DFT results

## monoclinic intermetallic CaLaPdSn2 (No. 12)
r²SCAN results
La 5d electron count per atom (filled states): 2.2
mean energy of the filled lanthanum 5d states measured from the Fermi level: -2.07 eV
La 4f electron count per atom (filled states): 0.2
mean energy of the filled lanthanum 4f states measured from the Fermi level: -1.54 eV
Pd 4d electron count per atom (filled states): 9.3
mean energy of the filled palladium 4d states measured from the Fermi level: -2.97 eV

## monoclinic Ra2HIO6 (No. 8)
r²SCAN results
H 1s electron count per atom (filled states): 0.3
occupied H 1s band centre relative to the VBM: -6.31 eV
I 5p electron count per atom (filled states): 1.5
occupied I 5p band centre relative to the VBM: -5.45 eV
O 2p electron count per atom (filled states): 5.1
occupied O 2p band centre relative to the VBM: -1.95 eV

## monoclinic C7H5AgN4 (No. 14)
r²SCAN+rVV10 results
H 1s electron count per atom (filled states): 0.7
occupied H 1s band centre relative to the VBM: -5.70 eV

## monoclinic intermetallic In7Bi5 (No. 8)
r²SCAN+rVV10 results
In 5s electron count per atom (filled states): 1.3
mean energy of the filled indium 5s states measured from the Fermi level: -4.81 eV
In 5p electron count per atom (filled states): 1.7
Bi 6s electron count per atom (filled states): 1.8
mean energy of the filled bismuth 6s states measured from the Fermi level: -10.72 eV
Bi 6p electron count per atom (filled states): 3.1

## cubic intermetallic HfCrZn4 (No. 216)
r²SCAN results
Hf 5d electron count per atom (filled states): 3.7
mean energy of the filled hafnium 5d states measured from the Fermi level: -2.38 eV
Cr 3d electron count per atom (filled states): 5.3
mean energy of the filled chromium 3d states measured from the Fermi level: -1.94 eV
Zn 3d electron count per atom (filled states): 9.9
mean energy of the filled zinc 3d states measured from the Fermi level: -7.86 eV

## triclinic CsMoH2Cl8 (No. 2)
r²SCAN+U+rVV10 results
Cs 5p electron count per atom (filled states): 6.0
occupied Cs 5p band centre relative to the VBM: -6.19 eV
Mo 4d electron count per atom (filled states): 4.4
H 1s electron count per atom (filled states): 0.4
occupied H 1s band centre relative to the VBM: -5.22 eV
Cl 3p electron count per atom (filled states): 5.3

## triclinic C22H20N2O3 (No. 1)
r²SCAN+rVV10 results
C 2p electron count per atom (filled states): 2.8
occupied C 2p band centre relative to the VBM: -5.01 eV
H 1s electron count per atom (filled states): 0.7
occupied H 1s band centre relative to the VBM: -5.93 eV
O 2p electron count per atom (filled states): 4.3
occupied O 2p band centre relative to the VBM: -4.58 eV

## cubic titanium zinc carbide Ti3Zn3C (No. 227)
r²SCAN results
Ti 3d electron count per atom (filled states): 3.0
mean energy of the filled titanium 3d states measured from the Fermi level: -1.85 eV
Zn 3d electron count per atom (filled states): 9.9
mean energy of the filled zinc 3d states measured from the Fermi level: -7.52 eV
C 2p electron count per atom (filled states): 3.5
mean energy of the filled carbon 2p states measured from the Fermi level: -3.41 eV

## rhombohedral Ta3Sb(PO4)6 (No. 146)
r²SCAN results
P 3p electron count per atom (filled states): 1.0
occupied P 3p band centre relative to the VBM: -6.66 eV
O 2p electron count per atom (filled states): 5.0
occupied O 2p band centre relative to the VBM: -4.42 eV

## NbCrCo (Amm2)
r²SCAN results
Nb 4d electron count per atom (filled states): 4.3
mean energy of the filled niobium 4d states measured from the Fermi level: -2.36 eV
Cr 3d electron count per atom (filled states): 5.2
mean energy of the filled chromium 3d states measured from the Fermi level: -2.05 eV
Co 3d electron count per atom (filled states): 7.7
mean energy of the filled cobalt 3d states measured from the Fermi level: -2.59 eV

## Hf2SnN MAX phase
r²SCAN results
Hf 5d electron count per atom (filled states): 2.9
mean energy of the filled hafnium 5d states measured from the Fermi level: -3.41 eV
Sn 5s electron count per atom (filled states): 1.3
mean energy of the filled tin 5s states measured from the Fermi level: -8.23 eV
Sn 5p electron count per atom (filled states): 2.7
mean energy of the filled tin 5p states measured from the Fermi level: -3.91 eV

## monoclinic Bi2InS4Cl (No. 12)
r²SCAN+rVV10 results
S 3p electron count per atom (filled states): 4.6
occupied S 3p band centre relative to the VBM: -1.98 eV
Cl 3p electron count per atom (filled states): 5.6
occupied Cl 3p band centre relative to the VBM: -1.84 eV

## monoclinic C14H8Cl2F4Hg2O2 (No. 9)
r²SCAN+rVV10 results
Hg 5d electron count per atom (filled states): 9.8
occupied Hg 5d band centre relative to the VBM: -5.68 eV
H 1s electron count per atom (filled states): 0.7
occupied H 1s band centre relative to the VBM: -4.95 eV
C 2p electron count per atom (filled states): 2.7
occupied C 2p band centre relative to the VBM: -4.54 eV

## orthorhombic intermetallic ZrFe5Ga7 (No. 44)
r²SCAN results
Zr 4d electron count per atom (filled states): 3.2
mean energy of the filled zirconium 4d states measured from the Fermi level: -2.41 eV
Fe 3d electron count per atom (filled states): 6.8
mean energy of the filled iron 3d states measured from the Fermi level: -2.62 eV
Ga 4s electron count per atom (filled states): 1.1
mean energy of the filled gallium 4s states measured from the Fermi level: -7.02 eV

## LuMn6Ge6 (P6/mmm)
r²SCAN results
Lu 5d electron count per atom (filled states): 2.5
mean energy of the filled lutetium 5d states measured from the Fermi level: -3.34 eV
Lu 4f electron count per atom (filled states): 14
mean energy of the filled lutetium 4f states measured from the Fermi level: -4.66 eV
Mn 3d electron count per atom (filled states): 5.9
mean energy of the filled manganese 3d states measured from the Fermi level: -2.09 eV

## Nb3GaC2 (P63/mmc)
r²SCAN results
C 2p electron count per atom (filled states): 3.2
mean energy of the filled carbon 2p states measured from the Fermi level: -4.63 eV